First-principles data

Crystal; Space group; System; Functional; Remark; Result
perovskite SrHfO3 supercell of 8 formula units with 2 Sr replaced by Gd and another 1 Sr removed; -; lowest arrangement found, stress-free, space group Pm, pseudocubic axes a ≤ b ≤ c; PBEsol; "not checked against measurements; includes local shifts around the defects"; "avg. Hf polar shift ∥ a 0.033 Å; average Hf polar off-centering along b 0.000 Å; polar displacement parallel to c averaged over hafnium sites 0.035 Å; ionic polarisation (point-charge model, formal valences) 12.0 μC/cm²"
amorphous Ga-Zn oxide (Ga:Zn = 2:1); -; "O atom (bonded to 2 Ga and 1 Zn; 3.35 Å from the defect) at interstitial H (charge +1; as a hydroxyl; nearest metals Ga at 2.5 Å, Ga at 2.6 Å, Ga at 2.7 Å, Zn at 2.9 Å and Ga at 2.9 Å)"; r2SCAN; "such values missed their lab check; a learned potential made the glass; includes a lasting rearrangement of the glass"; "C_Q (e²qQ/h) of ¹⁷O 5.22 MHz; EFG tensor asymmetry 0.48"
amorphous Ga-Zn oxide (Ga:Zn = 1:1); -; O atom (bonded to 2 Ga and 1 Zn at 1.83 to 1.97 Å), defect-free, quenched sample 4; LAK on r2SCAN geometries; "such values missed their lab check; a learned potential made the glass"; C_Q (e²qQ/h) of ¹⁷O 4.41 MHz
Ge3N4; P63/m; β-Si3N4-type structure, in shear on (01-10) along [0001], other stresses relaxed; r2SCAN; -; "E_strain at shear strain γ = 21% 113.5 meV/atom; E_strain at shear strain γ = 22.8% 131.3 meV/atom"
N on Si's site with added H near the interface of nitrided SiO2 on Si(001); -; 4.2 Å into the Si from interface 1; r2SCAN; "one site in one model; not checked against measurements"; "binding energy of H relative to a free H atom (positive if bound), charge state 0 before and after binding 3.19 eV; energy required to remove H as a free atom with EF at the top of the Si valence band 3.19 eV; energy gained on binding a free hydrogen atom when the Fermi level lies at silicon mid-gap 3.19 eV; BE relative to gas-phase atomic H (EC − EF = 0 in Si, positive = favorable binding) 3.12 eV"
Ir(111)-(2×2) with 0.25 ML of O in fcc sites; -; "surface O atom (bonded to Ir, and to Ti of the adsorbate; 0.8 Å above the adsorbate-free surface's top heavy atom) beside intact adsorbed TiI4, coverage 0.98 per nm²"; r2SCAN ΔSCF on r2SCAN+rVV10 geometries; "its lab check passed, but had no case like this; at best metastable, as a reacted form is lower; a bond of the surface opens"; O 1s core-level binding energy relative to EF (calibrated against one experimental peak) 529.41 eV
OH/H-terminated Si(100)-(2×1) (one of each per dimer, all OH on the same side of the dimer row); -; "band of the bend of OH bonded to Si (mixed with the Si-O stretch of OH bonded to Si; motion of the slab's own bonds; one mode per cell) at the reacting site after the step O-H* + O-MoO2Cl* → (O)2MoO2* + HCl (earlier: MoO2Cl2 binds at O-H and loses Cl as HCl), 1.2 nm² cell"; r2SCAN+rVV10; the product may have lower forms; portion of the band attributable to the stated motion 63 %
reaction CH3OH* → CH3* + OH* on Rh(211) precovered with 1.7 hfac per nm²; -; 1.78 nm² cell, hfac: hexafluoroacetylacetonate; RPBE//rev-vdW-DF2; "the layer has a lower arrangement that the search missed; the search may have missed a lower arrangement of the layer; any barrier to entering the layer is left out"; TS energy vs. gas-phase reactant 1.09 eV
gaseous Ni((CH3)3CNH)(acac); -; acac: acetylacetonate; r2SCAN-D4//ωB97X-D3(BJ); the singlet is spin-contaminated, so the true gap may be twice this; E(singlet) − E(triplet) 22.5 kJ mol⁻¹
zinc blende Al0.67Sc0.33N:P with P on 4.17% of anion sites; -; stress-free, one quasi-random Al32Sc16P2N46 cell; HSE06 on r2SCAN+rVV10 geometries; not checked against measurements; "valence band offset relative to the wurtzite phase (anion-aligned) -0.27 eV; conduction-band offset relative to the wurtzite phase, aligned at the anions -0.46 eV"
bare AlN(10-10) surface; -; "Al atom (in C4H10Al; bonded to 2 C, and to 2 N of the surface) of reacted AlEt3 (split into C4H10Al (on Al and N) and C2H5 (on Al)), coverage 1.08 per nm²"; PBEsol ΔSCF on r2SCAN+rVV10 geometries; "not checked against measurements; other products may be lower"; Al 2p3/2 core-electron binding energy shift (ΔCEBE) from Al attached to 3 C in gaseous Al(C2H5)3 -0.52 eV
amorphous In-Zn oxide (In:Zn = 5:1); -; "O atom (bonded to 3 In and 1 Zn; 3.05 Å from the defect) at an O vacancy (charge 0; the missing O was bonded to 3 In; nearest metals In at 1.6 Å, In at 1.9 Å, In at 2.1 Å, In at 3.6 Å and In at 3.6 Å)"; r2SCAN; "not checked against measurements; a learned potential made the glass; with the core hole its sign may differ"; "initial-state O 1s core-level shift (CLS) from the mean O binding energy in the defect-free film -0.16 eV; ΔEB(O 1s, initial state) with respect to the same site in the defect-free cell 0.09 eV"
zinc-blende InP; F-43m; Ru on In's site, net spin 0 μB at charge +1 and 1 μB at charge 0; HSE06; -; "(+/0) thermodynamic transition level above the valence band edge 0.83 eV; (+/0) thermodynamic transition level below the conduction band edge 0.52 eV"
a-InGaZnO (In:Ga:Zn = 1:1:4); -; "O atom (bonded to 4 Zn; 2.58 Å from the defect) at an O vacancy (charge 0; the missing O was bonded to 4 Zn; nearest metals Zn at 1.6 Å, Zn at 1.9 Å, Zn at 1.9 Å, Zn at 3.0 Å and In at 3.6 Å)"; HSE06 on r2SCAN geometries; "such values missed their lab check; a learned potential made the glass"; C_Q (e²qQ/h) of ¹⁷O 1.44 MHz
the aqueous cleavage of the B-O bond of BF2-OSi(OH)3 (a cluster model of borosilicate glass) by two HF; -; 3 further explicit waters, etchant at 1 mol/L, its parts already together, associative path; PBE0-D3(BJ)/SMD//B3LYP-D4; this method missed its lab check; "ΔG(separated reactants → reactant complex) at 25 °C 16.2 kJ mol⁻¹; Gibbs free energy of the first transition state (B-F bond formation and 3 H transfers) relative to the separated reactants at 25 °C 15.8 kJ mol⁻¹; free energy of intermediate 1 (adduct) at 25 °C with respect to the separated reactants -37.2 kJ mol⁻¹; ΔG of the second intermediate vs. separated reactants (adduct, 25 °C) -21.8 kJ mol⁻¹; Gibbs energy ΔG of the post-reactive complex relative to the reactants at infinite separation (25 °C) -57.0 kJ mol⁻¹"
cubic zinc-blende GaN with 12.5% of the cations substituted by Be and 12.5% by Ti; -; stress-free, one quasi-random Ga36Be6Ti6N48 cell; r2SCAN+rVV10; not checked against measurements; unit-cell edge length a 4.442 Å
hydroxylated α-Al2O3(0001), with 5.1 terminal OH and 5.1 bridging OH per nm²; -; "surface Al atom (bonded to 4 O, and to O of the adsorbate; 1.6 Å below the adsorbate-free surface's top heavy atom) beside intact adsorbed EtOH, coverage 0.73 per nm²"; r2SCAN+rVV10; a bond of the surface opens; "shortest Al–O bond 1.73 Å; Al-O bond length (max) 1.93 Å; Al(surface)-O(adsorbate) bond distance 1.99 Å"
bare Mo(110) surface; -; O atom (bonded to C and Ru) of intact adsorbed Ru(acac)3, coverage 0.65 per nm²; r2SCAN ΔSCF on r2SCAN+rVV10 geometries; "not checked against measurements; partly dissociated, with a bond stretched by over 18%; at best metastable, as a reacted form is lower"; initial-state O 1s binding energy shift (vs. O bound to 2 H in gaseous H2O, work function of the adsorbate-free surface added) 1.11 eV
an O vacancy with added 2 H near the interface of Al2O3 on As-terminated GaAs(001); -; 1.8 Å into the amorphous Al2O3 from interface 1, the upper As-terminated (001) face of GaAs against Al2O3; r2SCAN; "one site in one model; shallow levels aren't counted"; defect charge q stable over the whole GaAs bandgap 0.00 e
the transition state in the aqueous cleavage of the In-N bond of In(NH2)2(NH3)-NHIn(NH2)2(NH3) (a cluster model of InN) by water; -; "3 further explicit waters, in pure water, hydrolysis; at this point: In-N breaks"; ωB97M-V/SMD//B3LYP-D4; -; "In–N(leaving group) Wiberg bond index 0.11; intrinsic atomic orbital partial charge on the central indium atom 1.46 e; IAO atomic charge on the departing N atom -1.05 e"
RuAl; Pm-3m; atomic fluorine adsorbed on the (110) surface, unreconstructed, with the step along [1-11], on the vicinal (5 4 -1) surface with terraces 10.9 Å wide, one F per 10.3 Å of step, with F in the terrace's middle, bonded to 2 Al of the terrace and 1 Ru of the terrace; PBEsol; -; "height h above the ideal (unrelaxed) terrace 1.36 Å; nearest F–Al separation 1.98 Å"
the reaction WF6* + H* → WF5* + HF* on Si-terminated tetragonal WSi2(112) precovered with 7.2 H per nm²; -; 1.24 nm² cell; optB88-vdW//rev-vdW-DF2; "the same calculation in rev-vdW-DF2 missed its lab check on clean surfaces' barriers; the layer rearranges into a higher form than its reference, and a lower one may exist; only an estimate, as no saddle converged; the clean surface's value is doubtful; it binds differently on the clean surface"; ΔETS relative to the clean surface (gas-phase reference for both) 1.55 eV
bare TiN(100) surface; -; "C atom (in C12H29N3Ta; bonded to N and 3 C) of the adsorbed product of the step Ta(NtBu)(NEt2)3 → Ta(NtBu)(NEt2)2* + NEt2*, coverage 0.86 per nm²"; PBEsol ΔSCF on r2SCAN+rVV10 geometries; "not checked against measurements; the product may have lower forms; the hole is probably overscreened in this small cell"; core-level C 1s binding-energy shift (relative to C bonded to N and 3 C in gaseous Ta(NtBu)(NEt2)3, after adding the adsorbate-free surface's work function) -0.96 eV
gaseous AlMe2(SH); -; name: dimethyl(sulfanyl)aluminium; G0W0@ωB97X-D3(BJ)//ωB97X-D3(BJ); not checked against measurements; "IE of occupied level 2, numbered from the top with degenerate levels merged 10.4 eV; IE of occupied level 3, numbered from the top with degenerate levels merged 10.7 eV; IE of occupied level 4, numbered from the top with degenerate levels merged 13.0 eV; IE of occupied level 5, numbered from the top with degenerate levels merged 14.0 eV; IE of occupied level 6, numbered from the top with degenerate levels merged 14.2 eV; IE of occupied level 7, numbered from the top with degenerate levels merged 14.4 eV"